Calculated properties

Calculations on HfTaSi (space group No. 139) with r2SCAN+rVV10 yield a formation enthalpy of -0.7 eV atom⁻¹.
With r2SCAN+rVV10, we obtain for Bi2GaSe4 (space group R-3m) a formation enthalpy of -0.4 eV atom⁻¹.
With r2SCANh, we obtain for Cu7In9S16 (space group No. 82) (spin polarization neglected) a formation enthalpy of -0.6 eV atom⁻¹.
With optB86b-vdW, we obtain for CsDyS2 (space group No. 166) a formation enthalpy of -2.0 eV atom⁻¹.
Calculations on CuGeAsSe (space group No. 160) with r2SCAN yield a formation enthalpy of -0.2 eV atom⁻¹.
Calculations on Ba4Ir2O9 (space group No. 164) with r2SCAN yield a formation enthalpy of -2.1 eV atom⁻¹.
Calculations on CaHoV2O6 (space group Pc) with r2SCAN+U yield a formation enthalpy of -3.1 eV atom⁻¹.
Calculations on Hf16Ti16C32N (space group No. 8) (spin polarization neglected) with r2SCAN yield a formation enthalpy of -1.0 eV atom⁻¹.
With r2SCAN+D4, we obtain for Bi2Ge3Se6 (space group No. 160) a formation enthalpy of -0.3 eV atom⁻¹.
With r2SCAN, we obtain for AuZr7O16 (space group No. 1) a formation enthalpy of -3.2 eV atom⁻¹.
Calculations on Rb2Zn5Sb4 (space group No. 63) with r2SCAN yield a formation enthalpy of -0.3 eV atom⁻¹.
With PBEsol, we obtain for AlHf3N2 (space group No. 194) a formation enthalpy of -1.4 eV atom⁻¹.